HgCdBr₄ (R-3m)
functional: r2SCAN+rVV10
modulus of rigidity: 8 GPa
Young modulus: 21 GPa

Bi₂Te₃ (Fddd)
functional: HSE
calculated smallest direct band-gap energy Eg,dir: 0.59 eV
ρ: 7.05 g/cm³
ΔE vs. competing phases: 22 meV per atom
expt.: Bi2Te3 (R-3m): smallest direct gap 0.18 eV; Bi2Te3 (trigonal, R-3m): density 7.86 g/cm³

NaScTi₁₅O₃₂ (Pm)
functional: B3LYP, of the electrons alone, at long wavelengths
optical birefringence: 0.063
refractive index n: 2.230

TiCo2Be (Fm-3m)
functional: r²SCAN
ρ: 6.82 g/cm³
ΔE vs. competing phases: -43 meV per atom
crystal binding energy relative to isolated atoms: 4.83 eV/atom
density of states at the Fermi energy: 0.08 per eV per atom

YTcRu (Ima2)
functional: r²SCAN
total magnetic moment per atom: 0.0 μB per atom

TlCuCd2As2Se6 (I-42m), temperature: 300
functional: Boltzmann equation in PET-MAD, on a structure that the potential relaxed and DFT didn't
mean LTC at 300 K (phonon Boltzmann equation, machine-learned force field): 0.32 W/mK
lattice thermal conductivity along the most conductive direction at 300 K from the Boltzmann transport equation with a machine-learned potential: 0.32 W/mK
phonon thermal conductivity κph in the direction where it is lowest, from the Boltzmann equation with an ML potential at 300 K: 0.32 W/mK
κph anisotropy ratio (max/min, 300 K, MLFF + BTE): 1.02
average isotopically pure lattice thermal conductivity at 300 K (BTE, machine-learning potential): 0.32 W/mK
MLIP-BTE average phonon linewidth normalized by frequency at 300 K: 4.69 %

MgOsSe₄ (Pna2₁)
functional: r²SCAN
ρ: 7.36 g/cm³
ΔE vs. competing phases: 97 meV per atom
crystal binding energy relative to isolated atoms: 3.86 eV/atom

TlV₃O₉ (Cc)
functional: r2SCAN+rVV10
ρ: 3.82 g/cm³
ΔE vs. competing phases: 34 meV per atom
crystal binding energy relative to isolated atoms: 5.43 eV/atom